(101)-oriented alpha-cristobalite SiO2 with 4.9 Q3 Si-OH surface sites per nm², band of the O-H stretch of weakly hydrogen-bonded OH bonded to Hf and Si (one mode per cell) at the reacting site after the step O-HfBr3* + NH3 → O-HfBr2(NH2)* + HBr (earlier: HfBr4 binds at O-H and loses Br as HBr), lateral cell size 1.6 nm² by r²SCAN+rVV10 (remark: such values missed their lab check in r2SCAN+rVV10; the product may have lower forms; rough for a hydrogen-bonded group) → 0→1 transition wavenumber (Morse oscillator estimate) 3465 cm-1